compound	space group	system	observed	theory	remark	result
trigonal ordered LiBa0.5Sr0.5Bi	No. 164	-	-	DFT (PBEsol)	without LO-TO splitting	ω_max(Γ) 336 cm-1
monoclinic KMnF4 (potassium tetrafluoromanganate(III))	No. 14	-	ordered moment 3.06 μB (for Mn, low temperature, neutron diffraction)	r²SCAN+rVV10	-	maximum local spin moment 3.411 μB
cubic Sc2RuNi	No. 225	Mg_Sc center, 1 of 16 replaced	-	DFT (r2SCAN)	-	energy of substitution 1.03 eV
L12 MnPd3	Pm-3m	(111) surface, 4.4 Å film	-	hybrid DFT (HSE06)	-	maximum local spin moment 4.479 μB
tetragonal La9AlSn2	No. 123	-	-	DFT (r2SCAN)	-	lattice parameter a 5.028 Å; c 15.09 Å
trigonal Ti2TaW2N5	No. 156	neutral O_i center, 40-site supercell	-	DFT (PBEsol)	-	average DOS within approximately ±0.4 eV of the Fermi level 0.397 states/eV per atom
trigonal Na3InCl6 (0001)	No. 163	12.4 Å slab	-	hybrid DFT (HSE06)	-	surface energy σ 0.09 J/m2
rhombohedral Y2SnC	No. 166	-	-	PET-OMat-S (machine-learned potential)	-	formation energy per atom -0.60 eV/atom
cubic SiC2N4	No. 224	Ge_N center, 1 of 16 replaced	-	DFT (r2SCAN)	-	mean separation between the doped site and its nearest neighbour (NN) 1.742 Å; relative variation of the volume per atom 0.144 %
Ti4PtZn	-	(101)-oriented slab, thickness ≈ 9 Å, Hf substituted for the outermost Ti	-	DFT (LDA)	-	vacuum work function 3.43 eV
rhombohedral Cs3TeO3F3	No. 146	S_F center, 1 of 9 replaced	-	DFT (r2SCAN)	-	net spin magnetisation per cell 1 μB; maximum local spin moment 0.466 μB
monoclinic Sn3Si4C3	No. 8	neutral C_Si center (next to 4 Si), 30-site supercell	-	HISS	-	average DOS within approximately ±0.4 eV of the Fermi level 0.160 states/eV per atom
tetragonal Zn2OS (1 1 0)	No. 122	3.5 Å slab	-	DFT (r2SCAN)	-	CBM depth below vacuum 3.35 eV
Au4Ag5	I4/mmm	(110) surface, 18.3 Å film	-	DFT (PBEsol)	-	average DOS within approximately ±0.2 eV of the Fermi level 0.258 states/eV per atom
orthorhombic YIr2B2 (0 1 0)	No. 70	9.2 Å slab	-	hybrid DFT (HSE06)	doubtful: it includes the strain energy of another functional's geometry	surface energy σ 2.05 J/m2
Cu2In2Sb	C2/m	(100) surface, 8.6 Å film	-	DFT (r2SCAN)	-	average DOS within approximately ±0.2 eV of the Fermi level 0.491 states/eV per atom